Calculated properties

According to PBEsol, polar orthorhombic (Pca21) Hf0.5Zr0.5O2 ((011) film at +2% biaxial strain, one quasi-random Hf16Zr16O64 cell, uniform polarization reversal with the polar and spacer layers swapping roles) (remark: not checked against measurements) has an energy barrier for polarization reversal of 62.0 meV per formula unit and a spontaneous polarisation along c, taken as half the switched charge of 49.2 μC/cm2.
According to r2SCAN, a Ga atom (bonded to 5 O; 3.05 Å from the defect) at an O vacancy holding two H (charge +2; as one H on metal and a hydroxyl; the missing O was bonded to 3 Ga; nearest metals Ga at 1.9 Å, Ga at 2.0 Å, Ga at 2.4 Å, In at 3.3 Å and Ga at 3.3 Å) in amorphous In-Ga mixed oxide with a molar In-to-Ga ratio of 1:1 (remark: such values missed their lab check; a learned potential made the glass) has a ⁷¹Ga quadrupolar coupling constant C_Q of 18.3 MHz and an EFG asymmetry parameter η of 0.65.
According to r2SCAN, a Si dangling bond back-bonded to three Si atoms near the HfO2/Si(001) interface (0.6 Å into the Si from interface 1, the upper (001) face of Si against HfO2, total charge 0, reaction: Si-F + H2O → Si-OH + HF) (remark: one path at one site in one model; the bonds that change differ from those named; an end point may not be fully relaxed; not checked against measurements) has an initial state (IS) energy with the noninteracting neutral passivated defect and H2O gas molecule as the reference of -0.21 eV and a ΔETS relative to a lone neutral passivated DB and H2O gas of 0.71 eV.
According to r2SCAN on HSE06 geometries, a complex of a Cl atom occupying an O lattice site and a Ca atom occupying an Al lattice site (ClO–CaAl) in α-aluminum oxide (charge +2, spin 1, about C1 symmetry, nucleus: Al with 6 O at 1.78 to 2.24 Å, 2.24 Å from the atom with the most spin) (remark: the isotropic part lacks core polarization) has an isotropic hyperfine parameter a for ²⁷Al of -8.45 MHz and a b(²⁷Al) = (A∥ − A_iso)/2 of 0.16 MHz.
At the r2SCAN on HSE06 geometries level, a complex of a Hf atom occupying an Al lattice site and a Ge atom occupying an Al lattice site (HfAl–GeAl) in aluminum nitride (AlN) (charge +1, spin 1/2, about C1 symmetry, nucleus: Hf with 4 N at 2.02 to 2.08 Å, part of the defect, 2.89 Å from the atom with the most spin) (remark: this charge is never the stable one) shows a Voronoi spin population of the atom of 0.183 electrons.
At the PBEsol level, C diffusion along the Σ7(321)[-111] STGB in fcc Cu (remark: the same calculation in r2SCAN missed its lab check) shows a ΔE_seg (reference: most stable solute site in bulk Cu, negative = segregation favored) of -0.74 eV.
At the r2SCAN on HSE06 geometries level, a Hg atom occupying a Si lattice site (HgSi) in alpha-quartz silicon dioxide (P3221, no. 154) (charge -1, spin 1/2, about C2 symmetry, nucleus: Hg with 4 O at 1.98 to 2.20 Å, part of the defect and with the most spin) (remark: the isotropic part lacks core polarization) shows an isotropic hyperfine constant a_iso of mercury-199 of 695 MHz and an anisotropic ¹⁹⁹Hg hyperfine constant b (A∥ = a + 2b) of 94.6 MHz.
At the r2SCAN+rVV10 level, one Ar atom in amorphous GeSe (at one cell's lowest site, centred 2.74 Å from the nearest atom of the undisturbed glass, closest contact Ar to Se 3.34 Å, at rest) (remark: a learned potential made the glass) shows a highest harmonic frequency of the guest (host atoms fixed) of 130 cm^-1, a 2nd highest harmonic vibrational wavenumber of the guest in the rigid glass of 100 cm^-1 and a guest harm. vib. freq. (3rd highest, glass fixed) of 90 cm^-1.
According to HSE06, a complex of a N atom occupying an O lattice site and a Ca atom occupying a Hf lattice site (NO–CaHf) in monoclinic hafnia (charge +1, spin 1, on the O site with 3 Hf at a mean 2.08 Å, about C1 symmetry, nucleus: O with 1 N at 1.26 Å, 2 Hf at 2.30 to 2.36 Å and 1 Ca at 2.43 Å, 1.26 Å from the atom with the most spin) has a ¹⁷O isotropic hyperfine coupling constant of -20.6 MHz, a ¹⁷O dipolar hyperfine coupling T (A∥ = a_iso + 2T) of 20.6 MHz, a ¹⁷O quadrupolar coupling constant CQ of -8.53 MHz, an EFG asymmetry parameter η of 0.12, a Voronoi spin population of the atom of 0.455 electrons and a s contribution to the site's PAW-sphere spin magnetisation of 0.007 electrons.
At the RPBE//rev-vdW-DF2 level, the surface reaction Ir(CH2CHCH)* ⟶ Ir* + CH2CHCH* over mixed Al–Ir-terminated IrAl (110) bearing 5.9 Al(CH3) per nm² of precoverage (1.02 nm² cell) (remark: the layer rearranges into a higher form than its reference, and a lower one may exist; an adsorbed state may be short-lived; the saddle is mainly another motion than the bond's breaking) shows an activation energy from the adsorbed reactant of 2.01 eV.
According to HSE06 on r2SCAN geometries, an In atom (bonded to 6 O; 2.64 Å from the defect) at interstitial H (charge -1; as a hydroxyl; nearest metals In at 2.5 Å, In at 2.6 Å, In at 2.6 Å, In at 2.7 Å and In at 3.0 Å) in amorphous In2O3 (remark: such values missed their lab check, which had only other elements; a learned potential made the glass; it may ionize in a larger cell; metals trap two of the electrons, and in HSE06 such forms are almost never as stable as charge +1; includes a lasting rearrangement of the glass) has a ¹¹⁵In nuclear quadrupole coupling constant (C_Q) of 214 MHz.
According to PBEsol on r2SCAN+rVV10 geometries, a zero-bias junction of w-Al0.86Sc0.14N(0001) with V-terminated VN(111) on both sides (8 cation planes thick, ordered alloy with zigzag chains of the rarer cation, rock-salt VN strained to fit the film, abrupt single-domain model) (remark: not checked against measurements) has an out-of-plane E-field in the film (negative if depolarizing) of 4.8 MV/cm.